{"formula": "fluorinated β-Ga₂O₃(010) with 11.6 F/nm²", "case": "reaction GaCl2* + F* + SiCl4(g) → GaCl3* + SiFCl3(g) at a top Ga atom (originally bonded to 3 F and 2 O), 1.37 nm² cell", "xc": "ωB97M-V//r2SCAN+rVV10", "remark": "not checked against measurements; a state may be metastable; the surface is metastable, as it has a lower form", "reaction energy for uptake of the ligand [eV]": 0.04}
{"formula": "(CH3)2AlCl adsorbed on unterminated Cu₂O(111)", "case": "coverage 0.81 per nm², intact", "xc": "RPBE-D3//r2SCAN+rVV10", "remark": "not checked against measurements; the surface is metastable, as it has a lower form; at best metastable, as a reacted form is lower in r2SCAN+rVV10", "adsorption energy with respect to 1/2 (AlMe2Cl)2(g) [eV]": -1.93}
{"formula": "amorphous 4:2:3 indium-gallium-zinc oxide", "case": "O atom (bonded to 2 In, 1 Ga and 1 Zn; to 2 In and 1 Zn without the defect; 3.06 Å from the defect) at an O vacancy holding two H (charge +2; as one H on metal and a hydroxyl; the missing O was bonded to 4 In; nearest metals In at 2.1 Å, In at 2.3 Å, In at 2.6 Å, In at 2.6 Å and In at 3.3 Å)", "xc": "HSE06 on r2SCAN geometries", "remark": "such values missed their lab check; a learned potential made the glass; the sign means little, as η is near 1", "C_Q (e²qQ/h) of ¹⁷O [MHz]": 2.25}
{"formula": "wurtzite ZnO", "sg": "P63mc", "case": "P on O's site, charge 0, spin 1/2, about C1 symmetry, nucleus: Zn with 3 O at 1.94 to 1.97 Å and 1 P at 2.27 Å, 2.27 Å from the atom with the most spin", "xc": "DD-PBE0 on HSE06 geometries", "quadrupole coupling constant of ⁶⁷Zn [MHz]": 11.5, "net unpaired spin inside the atomic Voronoi polyhedron [electrons]": 0.057}
{"formula": "InF₃(011̄2)", "case": "reaction In* + 3 F* + 3 Si(CH3)3(OCH3)(g) → In vacancy + In(OCH3)3(g) + 3 SiF(CH3)3(g) at a top In atom (originally bonded to 6 F), 1.17 nm² cell", "xc": "RPBE//r2SCAN+rVV10", "remark": "r2SCAN+rVV10 missed its lab check on which materials etch", "overall reaction energy, normalized per atom removed [eV]": 2.65}
{"formula": "gas-phase dissociative ionization e⁻ + GeMe2Br2 → GeMe2Br⁺ + Br + 2 e⁻", "xc": "r2SCAN-D4//ωB97X-D3(BJ)", "remark": "not checked against measurements", "0 K thermochemical limit for the reaction [eV]": 10.54}
{"formula": "CH₃O adsorbed on Ir(211)", "case": "1.09 nm² cell", "xc": "rev-vdW-DF2", "work function at a coverage of 5.5 per nm² [eV]": 3.83, "adsorbate Bader charge, averaged over the adlayer, at 5.5 adsorbates/nm² [e]": -0.42, "work function at a coverage of 7.3 per nm² [eV]": 3.82, "adsorbate Bader charge, averaged over the adlayer, at 7.3 adsorbates/nm² [e]": -0.42, "work function at a coverage of 8.2 per nm² [eV]": 3.82, "adsorbate Bader charge, averaged over the adlayer, at 8.2 adsorbates/nm² [e]": -0.42}
{"formula": "aqueous equilibrium [Cu(H2O)4]⁺ + S2O3²⁻ ⇌ [Cu(S2O3)(H2O)3]⁻ + H2O", "case": "ligand, in any protonation state: thiosulfate", "xc": "PBE0-D3(BJ)/SMD//B3LYP-D4 with no outer waters", "remark": "the same calculation in ωB97M-V/SMD missed its lab check; the method's mean absolute error on like measurements is 8.8 log units", "binding constant expressed as log10 K at 25 °C": 16.4}